Simulation summary

Crystal	Symmetry	Case	Theory	Remark	Result
cubic WYBaKO6(110) slab	F-43m	-	DFT (r2SCAN)	-	surface energy σ 1.26 J/m^2
BaLa4Ti4O15	P3c1	-	DFT (r2SCAN)	-	formation energy per atom -3.60 eV atom⁻¹
monoclinic Lu3Pb2Li3Te8	P2/m	-	r2SCAN+rVV10	-	net magnetization 0.00 Bohr magnetons per atom
cubic Ga2PdLi	Fm-3m	-	DFT (r2SCAN)	-	calculated Eg 0.00 eV
cubic Au4MgCa	F-43m	-	r2SCAN, from the optical spectrum	-	intraband plasma frequency 5.30 eV
HfZn5	F-43m	-	DFT (r2SCAN)	-	net magnetization 0.00 Bohr magnetons per atom
arsenopyrite-type RhP2	-	-	DFT (r2SCAN)	-	shear modulus 119 GPa; E 293 GPa
monoclinic TiNiNa2O4(221) slab	C2/c	-	r2SCAN+U	-	surface energy σ 0.80 J/m^2
tetragonal SrNaS	P4/nmm	-	DFT (r2SCAN)	-	bulk modulus B 25 GPa
orthorhombic V2MnSr3O8	Pmc21	double counting: following, bands: pbesol, kelvin: 600	PBEsol+DMFT at 600 K, paramagnetic, with an assumed rate for phonons	with mostly assumed scattering	electrical resistivity at 600 K from dynamical mean-field theory 206 μΩ·cm; S (DMFT, 600 K) -10 uV/K
cubic NiCo7Si16	Fm-3m	-	linear response in r2SCAN	-	electron-phonon coupling constant λ 0.33
monoclinic IrCdSr2O6	P21/c	-	DFT (r2SCAN)	-	shear modulus 49 GPa; E 130 GPa